Simulation summary

reaction Al(N(CH3)2)2* + ZrCpCl3* → Al(N(CH3)2)2Cl* + ZrCpCl2* on Al-terminated D023-ZrAl3(110) by optB88-vdW//rev-vdW-DF2 (remark: this method puts whole depositions too far uphill) → energy of reaction with all species adsorbed separately -0.61 eV
SiH2Cl2* → SiHCl2* + H* step on Ni/Si-terminated NiSi(111) carrying 1.3 preadsorbed N,N'-diisopropylacetamidinate (iPr-amd) ligands per nm², 1.54 nm² cell, iPr-amd: N,N'-diisopropylacetamidinate by RPBE//rev-vdW-DF2 (remark: not checked against measurements) → energy of reaction with all species adsorbed separately -0.60 eV
the reaction HI* → H* + I* on Al-terminated Ni2Al3(10-11) by optB88-vdW//rev-vdW-DF2 (remark: not checked against measurements) → energy of reaction with all species adsorbed separately -2.29 eV
reaction Hf(NH2)CpCl2* → HfCp(NH)Cl2* + H* on Hf/N-terminated HfN(100) by optB88-vdW//rev-vdW-DF2 (remark: this method puts whole depositions too far uphill) → energy of reaction with all species adsorbed separately -0.20 eV
bare Ge(111), with adatoms and rest atoms (2×2), etch step Cl2(g) → 2 Cl (each on 1 Ge) (Cl2 breaking its Cl-Cl bond), 1.66 nm² cell by RPBE//r2SCAN+rVV10 (remark: not checked against measurements) → reaction energy ΔEr (product relative to isolated reactants) -3.31 eV
the reaction Cu(CH3CH(CH2)CH3)* → Cu* + CH3CH(CH2)CH3* on Al/Cu-terminated θ-CuAl2(101) by rev-vdW-DF2 (remark: this method puts whole depositions too far uphill; a bond is so stretched that an adsorbate may be little more than its pieces) → energy of reaction with all species adsorbed separately -0.25 eV
the reaction SiH3Cl* → SiH2Cl* + H* on Si-terminated tetragonal MoSi2(112) precovered with 4.0 N(CH3)2 per nm², 1.24 nm² cell by optB88-vdW//rev-vdW-DF2 (remark: not checked against measurements) → energy of reaction with all species adsorbed separately -0.49 eV
Si0.5Ge0.5(100)-2×1 with one H saturating the dangling bond of each dimer atom, etch step (*GeH)(*Si)2SiH + H2O2(g) → (*GeH)(*Si)SiH(OH) + *Si(OH) (H2O2 breaking the Si-Si back bond), at the Si that starts bonded to H at 1.49, Si at 2.35, Si at 2.36 and Ge at 2.46 Å, whose 2.36 Å bond breaks, 1.22 nm² cell by RPBE//r2SCAN+rVV10 (remark: not checked against measurements; one random arrangement of the alloy) → reaction energy ΔEr (product relative to isolated reactants) -3.29 eV
reaction Ti(CH3)Cp2* → TiCp2* + CH3* on Si/Ti-terminated C54-TiSi2(131) (axes a < b < c) by RPBE//rev-vdW-DF2 (remark: this method puts whole depositions too far uphill; an adsorbate's ring lies on the surface, and has nearly left its metal) → energy of reaction with all species adsorbed separately -0.65 eV
reaction Cu(P(CH3)3)(acac)* → Cu(P(CH3)3)* + acac* on Al/Cu-terminated η2-CuAl(001) (axes b < c < a), acac: acetylacetonate by rev-vdW-DF2 (remark: this method puts whole depositions too far uphill) → energy of reaction with all species adsorbed separately -0.61 eV
decomposition of adsorbed Mo(NH3)P(PF3)4 to adsorbed Mo(NH3)P(PF3)3 and PF3 over the Mo/N-terminated (001) surface of β-Mo2N by r2SCAN+rVV10//rev-vdW-DF2 (remark: this method puts whole depositions too far uphill) → energy of reaction with all species adsorbed separately -0.93 eV
a-Zr2Al2O7, reaction Al-O + HCl → Al-Cl + H-O of one molecule with one Al-O bond, lowest found in a search over such bonds by rev-vdW-DF2 on r2SCAN+rVV10 geometries (remark: the same calculation in r2SCAN+rVV10 missed its lab check on reaction energies; a learned potential made the glass; the search is unsure in glasses with a metal; the attacked bond doesn't fully break) → energy of the product minus that of the free molecule plus the empty glass 0.15 eV